## barium aluminate (BaAl₂O₄) [P6₃22, no. 182], P_O defect (5-fold site), 1/24 substitution
LDA results
remark: doubtful: it includes the strain energy of another functional's geometry
substitution energy E_sub: 8.05 eV

## Co₇Ti₄Ge₆ [Im-3m, no. 229], Sn_Co defect (6-fold site), 1/14 substitution
PBEsol results
remark: doubtful
net spin magnetisation per cell: 1.252 μB

## HgMnK₂Cl₆ [P-1, no. 2]
LC-ωPBE results
remark: not the ground state
theoretical max. energy gap near EF: 7.315 eV
theoretical HOMO-LUMO gap: 7.315 eV
largest on-site spin moment: 4.557 μB

## TlSrO₂Br(001) [P2₁/m, no. 11], 16.4 Å thick film
HSE06 results
theoretical electronic band gap: 3.12 eV

## WV₃Ta₂ [R-3m, no. 166], Vac_Ta× defect, supercell of 24 atoms
vdW-DF3-opt2 results
DOS within ~0.4 eV of EF: 1.020 states/eV per atom

## TlSbTeO₆(11-20) [P312, no. 149], 10.6 Å thick film
r2SCAN results
E_surf: 0.87 J m-2

## In₅Pt(110) [I4/mcm, no. 140], 7.0 Å thick film
HSE06 results
DOS within ~0.2 eV of EF: 0.360 states/eV per atom

## ordered WS₁.₅Te₀.₅ [Cm, no. 8], two-dimensional structure, 1 layer thick
rVV10 results
theoretical electronic band gap: 1.51 eV

## Ta3NbS8 [Immm]
HSE06 results
E_form: -0.98 eV atom⁻¹

## BaAlSiF [P4/nmm]
PBEsol results
theoretical electronic band gap: 0.00 eV

## SnGe₂ [Cm, no. 8], As_Ge defect (site 6 of 8), 1/24 substitution
rMS-RPBEl results
remark: doubtful: it includes the strain energy of another functional's geometry
substitution energy E_sub: 0.42 eV

## α-GeSe [Pnma], Fe substituting for Ge, 1 in 16
SOGGA11 results
remark: doubtful: it includes the strain energy of another functional's geometry
substitution energy E_sub: 0.61 eV